First-principles data

According to r2SCAN meta-GGA, KNaPbCd3O6 in P3112 has a net magnetic moment of 0.00 μB per atom.

According to r2SCAN meta-GGA, Ti4V4Fe15Si9 in F-43m has a net magnetic moment of 0.03 μB per atom.

At the r2SCAN meta-GGA level, ordered Cs1.5Na0.5PdC2 in Cm shows a net magnetic moment of 0.00 μB per atom.

According to r2SCAN meta-GGA, Ca4ZnSi7 in C2 has a net magnetic moment of 0.00 μB per atom.

At the GGA-PBEsol level, Ti3Bi in R-3c shows a net magnetic moment of 0.00 μB per atom.

At the r2SCAN meta-GGA level, Al2Si5As2 in P3m1 shows a net magnetic moment of 0.00 μB per atom.

According to HSE06 hybrid DFT, BiCuSn3Se5 in P3m1 has a net magnetic moment of 0.00 μB per atom.

According to r2SCAN meta-GGA, Ti4O7 in C2/m has a net magnetic moment of 0.00 μB per atom.